{"compound": "the reaction cyclo[C(CH2CH3)CH(O)CHCHCHCH]* → cyclo[C(CH2CH2)CH(O)CHCHCHCH]* + H* on Ru(10-15)", "method": "harmonic transition-state theory on optB88-vdW//rev-vdW-DF2", "remark": "the same calculation in rev-vdW-DF2 missed its lab check on barriers", "log10 of the forward rate constant in s⁻¹ (200 °C)": 8.3, "log10 of the forward rate constant in s⁻¹ (300 °C)": 9.0, "log10 of the forward rate constant in s⁻¹ (400 °C)": 9.6, "log10 of the backward rate constant in s⁻¹ (300 °C, per site at unit coverages)": 5.4}
{"compound": "N_O defect in amorphous InGaZnO₄ with a low mass density of 4.75 g cm⁻³", "system": "EF at the CBM, chemical potentials referenced to ½N₂ and ½O₂", "method": "HSE06 hybrid DFT", "remark": "a learned potential made the glass; not checked against measurements, and a related check on crystals missed", "standard deviation over sites of the formation energy (charge +1) [eV]": 0.48, "standard deviation over sites of the formation energy (charge -1) [eV]": 0.32}
{"compound": "RuCp adsorbed on Ru/Si-terminated CsCl-type RuSi(110)", "method": "rev-vdW-DF2", "remark": "this method missed its lab check", "formation energy (against Ru(s), CH4(g) and H2(g)) [eV]": 5.36}
{"compound": "gaseous SnMe2", "method": "PBE0-D3(BJ)", "dipole moment [D]": 0.28, "HOMO energy [eV]": -5.94, "computed HOMO-LUMO gap [eV]": 3.62, "zero-point energy [kJ/mol]": 182.3, "standard entropy at 298 K [J/(mol K)]": 324, "harmonic wavenumber of the strongest infrared band [cm-1]": 479}
{"compound": "non-crystalline Al₂O₃ with 7.2 surface OH groups per square nanometer", "system": "tricarbonyl(2,3-dimethylbutadiene)ruthenium adsorbed, 1.11 nm² periodic slab model", "method": "transition-state theory on optB88-vdW//r2SCAN+rVV10", "remark": "not checked against measurements; one patch of a glass that a learned potential made; the slab has a lower form", "Arrhenius activation energy of molecular desorption (250 °C) [eV]": 1.02, "log10 of the rate constant of molecular desorption in s⁻¹ (150 °C)": 6.0, "log10 of the rate constant of molecular desorption in s⁻¹ (250 °C)": 8.4, "log10 of the rate constant of molecular desorption in s⁻¹ (350 °C)": 9.9, "log10 of the rate constant of molecular desorption in s⁻¹ (450 °C)": 11.0}
{"compound": "tetragonal zirconium trialuminide", "system": "(001) surface on top, current in-plane and orthogonal to [100], single-crystal, purely diffuse surfaces, Strukturbericht D0_23", "method": "r2SCAN + a Boltzmann size-effect model", "remark": "not checked against measurements; its bulk resistivity comes from a calculation that missed its lab check", "thin-film resistivity at 295 K (5 nm thick) [μΩ cm]": 17.8, "thin-film resistivity at 295 K (10 nm thick) [μΩ cm]": 13.8, "thin-film resistivity at 295 K (20 nm thick) [μΩ cm]": 11.3}
{"compound": "hexagonal Zn₂Ta", "space_group": "P6₃/mmc", "system": "structure optimized with r2SCAN", "method": "r2SCAN + spin-orbit coupling", "product ρλ of resistivity and mean free path (constant mean free path, along a) [×10⁻¹⁶ Ω m²]": 32.5, "product ρλ of resistivity and mean free path (constant mean free path, along c) [×10⁻¹⁶ Ω m²]": 22.1, "product ρλ of resistivity and mean free path (constant mean free path, from the conductivity's mean over directions) [×10⁻¹⁶ Ω m²]": 28.1}
{"compound": "cassiterite (tin(IV) oxide)", "system": "vacancy on O's site, +2 charge state, 1 × 10²⁰ defects per cm³, excluding scattering by free carriers, isotropic average", "method": "r2SCAN + T-matrix and Boltzmann transport", "remark": "this method missed its lab check on dopants that give free carriers; the defect's scattering is probably a little low; a lower structure may have been missed; this charge state may not be the stable one", "lattice thermal conductivity at 300 K (free paths limited by boundaries to 20 nm) [W/(m K)]": 10.1, "lattice thermal conductivity at 300 K (free paths limited by boundaries to 100 nm) [W/(m K)]": 17.5, "lattice thermal conductivity at 300 K (free paths limited by boundaries to 1000 nm) [W/(m K)]": 26.4}